Calculated properties

Ba2AgZn3 (Fmmm), Au substituting for Ag, 1 in 4 by LDA => electronic density of states near the Fermi level (within about 0.4 eV) 0.626 states/eV per atom
TaZrHfS6, two-dimensional (2D) nanosheet by PBEsol => electronic density of states near the Fermi level (within about 0.4 eV) 0.363 states/eV per atom
GaCu2Mn (P4/mmm), neutral Cu(Ga) defect, 32-atom supercell by r2SCAN+rVV10 => electronic density of states near the Fermi level (within about 0.4 eV) 0.376 states/eV per atom, DOS spin polarization near EF -1.27 %, M_tot per cell 1.156 Bohr magnetons, largest single-site spin moment (m_max) 3.777 Bohr magnetons
L12 TiPt3 (Pm-3m) by HSE12 => electronic density of states near the Fermi level (within about 0.4 eV) 0.274 states/eV per atom
AgPdSc (I4mm), Pt(Pd) defect, 1 out of 9 by PBEsol => electronic density of states near the Fermi level (within about 0.4 eV) 0.546 states/eV per atom
Pt8YLa3 (Cm) by rev-vdW-DF2 (remark: doubtful: the average over energy may be far from the value at the Fermi level itself, and can even change the other way) => electronic density of states near the Fermi level (within about 0.4 eV) 0.495 states/eV per atom
Pd3PtSr2 (R-3m) by r2SCAN+rVV10 => electronic density of states near the Fermi level (within about 0.4 eV) 0.423 states/eV per atom
Hf4C3O (Cmmm), Si(C) defect (site 1 of 2), 1 out of 12 by r2SCAN => electronic density of states near the Fermi level (within about 0.4 eV) 0.221 states/eV per atom
Mn2Ge (Fmmm) by HSE06 => electronic density of states near the Fermi level (within about 0.4 eV) 0.441 states/eV per atom, DOS spin polarization near EF -32.47 %, largest single-site spin moment (m_max) 4.204 Bohr magnetons
L12 Ir3V by HSEsol => electronic density of states near the Fermi level (within about 0.4 eV) 0.362 states/eV per atom
Zn5Ag2Au5 (C2/m), neutral Zn(Au) defect (next to 2 Ag, 3 Au and 7 Zn), 36-atom supercell by OFR2 (remark: doubtful) => electronic density of states near the Fermi level (within about 0.4 eV) 0.288 states/eV per atom
Cu4Sr2GeP3 (P-4m2) by MS-B86bl => electronic density of states near the Fermi level (within about 0.4 eV) 0.295 states/eV per atom
L12 TiAl3 (Pm-3m), Ag substituting for Ti, 1 in 8 by PBEsol => electronic density of states near the Fermi level (within about 0.4 eV) 0.499 states/eV per atom
Au3Cu (Pm-3m), Be substituting for Au, 1 in 24 by optB86b-vdW => electronic density of states near the Fermi level (within about 0.4 eV) 0.308 states/eV per atom
Ga3MoZr4 (I4/mcm) by PBEsol => electronic density of states near the Fermi level (within about 0.4 eV) 0.906 states/eV per atom, arithmetic mean of the Voigt and Reuss shear moduli 52.72 GPa, E_VRH 140.0 GPa, single-crystal elastic constant C11 228.3 GPa, single-crystal elastic constant C12 103.4 GPa, single-crystal elastic constant C13 84.93 GPa
Co3AgCu2 (Pm) by BLYP => electronic density of states near the Fermi level (within about 0.4 eV) 0.982 states/eV per atom, DOS spin polarization near EF -69.54 %, largest single-site spin moment (m_max) 1.651 Bohr magnetons